Computed values

Ga2Al3N5 (space group I-4m2), at 6 GPa by r²SCAN => directional harmonic mean hole mass ⟨1/m_h*⟩⁻¹ 0.686 m_e
Pd2Ni2GeSi3 (space group Pm, #6), +1.5% biaxial strain in the (001) plane by GGA-PBE => computed E_g 0.00 eV